Calculated properties

| Compound | Symmetry | Case | Theory | Remark | Result |
|---|---|---|---|---|---|
| gamma-molybdenum monocarbide | - | Pt replacing Mo, site fraction 1/18 | HSE06 | - | substitutional energy 3.21 eV |
| rhombohedral CoRuMoSi3 | R3m | W replacing Mo (4-fold site), site fraction 1/6 | HSE06 | - | substitutional energy 0.33 eV |
| rhombohedral Ba3Si2GeO9 | R-3m | - | SevenNet-0 (machine-learned potential) | doubtful: the cell and its end members may not have kept one structure | mixing energy relative to BaSiO3 and BaGeO3 in the R-3m structure 37.88 meV/atom |
| orthorhombic AgKRbP | Amm2 | neutral antisite P on the Ag sublattice, 32-atom supercell, referenced to the pure elements | PBEsol | - | formation energy 0.67 eV |
| triclinic PdIrCa3Sr2 | P-1 | - | PET-MAD-S 1.6 (machine-learned potential) | - | transverse sound velocity v_t of the polycrystalline aggregate 1.730 km/s; Debye temperature Θ_D from the average sound velocity 183.4 K |
| tetragonal Rh3Nb2Ta | P4/mmm | Hf replacing Ta, site fraction 1/4 | HSE06 | - | N(E) within ~0.4 eV of E_F 0.655 states/eV per atom |
| hexagonal scandium antimonide | P6_3/mmc | neutral antisite Sc on the Sb sublattice (site 2 of 2), 32-site supercell | r²SCAN+SOC | - | N(E) within ~0.4 eV of E_F 0.446 states/eV per atom |
| triclinic V2Ba4Se5S3 | P1 | - | vdW-DF2 | doubtful: it includes the strain energy of another functional's geometry | mixing energy relative to Ba2VS4 and Ba2VSe4 in the P21/m structure -9.150 meV/atom |
| tetragonal RhNbZr2 | P4/mmm | Pd replacing Rh, site fraction 1/8 | r²SCAN+rVV10 | - | N(E) within ~0.4 eV of E_F 0.923 states/eV per atom |
| trigonal InBi2Sb3Te9 | P3m1 | Pb replacing Bi (site 1 of 2), site fraction 1/6 | LDA | doubtful: it includes the strain energy of another functional's geometry | substitutional energy 0.00 eV |
| Ba2Ir3O8 | C2/m | neutral Ba vacancy, 26-atom cell, from the pure elements | SevenNet-0 (machine-learned potential) | - | formation energy 5.38 eV |
| tetragonal Pb2Lu(101) slab | I4/mmm | 3.6 Å thin film | r²SCAN | - | theoretical energy gap 0.00 eV |